First-principles data

compound	symmetry	functional	ΔH_f [eV atom⁻¹]
C6H4IN3	#43	HSE06+D3(BJ)	0.12